Computed values

monoclinic Pb3Zr2TiO9 (#8) by HSE => ion-clamped dielectric constant 5.34, refraction index 2.31, Δn 0.059, sub-bandgap reflectance 0.157, αe 29.7 Å³ per formula unit
monoclinic BaLaGaSe4 (#11) by HSE => ion-clamped dielectric constant 5.96, refraction index 2.44, Δn 0.104, sub-bandgap reflectance 0.176, αe 29.9 Å³ per formula unit
rhombohedral FeSb3(PO4)6 (#146) by HSE => ion-clamped dielectric constant 2.77, refraction index 1.66, Δn 0.013, sub-bandgap reflectance 0.062, αe 39.4 Å³ per formula unit
rhombohedral CH2CoO3 (#148) by HSE => ion-clamped dielectric constant 2.53, refraction index 1.59, Δn 0.037, sub-bandgap reflectance 0.052, αe 5.99 Å³ per formula unit